- LiSbSe2 (space group Cm): PBEsol formation energy -0.63 eV per atom
- Ba2CuTeO6 (space group I4/mmm), +2% biaxial strain in the (110) plane: PBEsol strain normal to the (110) plane -1.939 %
- intermetallic PbSn (space group #119): optB88-vdW volume 31.6 Å³ per atom
- WMoO6 (tungsten molybdenum oxide) (space group #63), Cmcm configuration, 67% heteroatomic pairs: PBE formation energy -2.05 eV per atom